Simulation summary

[DFT (r2SCAN)] SrB5C2N2H3 [Cmc21, No. 36]: net magnetic moment μ = 0.00 μ_B/atom
[DFT (r2SCAN)] CeScSb2 [Fd-3m, No. 227] (remark: the magnetic order is undecided): net magnetic moment μ = 0.00 μ_B/atom
[OFR2] fluorite-type cobalt disilicide: net magnetic moment μ = 0.00 μ_B/atom
[r2SCAN+U] HgMnO3 [P-1, No. 2]: net magnetic moment μ = 0.00 μ_B/atom
[DFT (r2SCAN)] Hf2GeAs [P63/mmc, No. 194]: net magnetic moment μ = 0.00 μ_B/atom
[DFT (r2SCAN)] Lu3HfV4O12 [P21/m] (remark: the magnetic order is undecided): net magnetic moment μ = 0.00 μ_B/atom
[HSEsol] bismuth tungsten oxide [Pca21, No. 29]: net magnetic moment μ = 0.00 μ_B/atom
[r2SCAN+rVV10] GaGeSb [P-3m1, No. 164]: net magnetic moment μ = 0.00 μ_B/atom
[DFT (r2SCAN)] Ca2AgO2Cl [R-3m, No. 166]: net magnetic moment μ = 0.00 μ_B/atom
[hybrid DFT (HSE06)] Ca4HfTi3O12 [P21/c, No. 14]: net magnetic moment μ = 0.00 μ_B/atom
[DFT (r2SCAN)] Rb2ZnSiH6 [R-3m]: net magnetic moment μ = 0.00 μ_B/atom
[DFT (r2SCAN)] CsZnPH4Br4 [Pnma, No. 62]: net magnetic moment μ = 0.00 μ_B/atom
[r2SCAN+U] PbCu4Co6Mn2O16 [C2/m, No. 12]: net magnetic moment μ = 0.00 μ_B/atom
[optB88-vdW] Al2Te2Se [Cmc21, No. 36]: net magnetic moment μ = 0.00 μ_B/atom
[DFT (r2SCAN)] Ca3NTe [Pm-3m, No. 221] (remark: the magnetic order is undecided): net magnetic moment μ = 0.05 μ_B/atom
[r2SCAN+U] Ni11V8O32 [P-1, No. 2] (remark: the magnetic order is undecided): net magnetic moment μ = 0.39 μ_B/atom